DFT results

formula	space group	functional	average of the 12 shortest interatomic distances from the Ga site [Å]
monoclinic Ga1 Sn2	C2/m, #12	r2SCAN meta-GGA	3.198